First-principles data

Formula, Symmetry, Case, Theory, Remark, Defect formation enthalpy ΔHf [eV]
GeAsSe, -, "neutral germanium vacancy (site 1 of 2) in a sheet, 24-atom supercell, elemental reference states", SevenNet-l3i5+D3(BJ) (machine-learned potential), -, 1.40
GeSi₅C₅Sn, Cm, "neutral silicon vacancy (site 2 of 5), 36-atom supercell, elemental reference states", PBEsol, -, 3.95
monoclinic BaBiO3, C2/m, "neutral Bi vacancy (site 1 of 2), 30-atom cell, from the pure elements", SevenNet-0 (machine-learned potential), -, 4.03
tantalum molybdenum sulfide TaMoS₄, P-6m2, "neutral tantalum vacancy, (0001) biaxial strain ε = +1%, 24-atom cell, relative to the pure elements", optB88-vdW, doubtful: it includes the strain energy of another functional's geometry, 5.14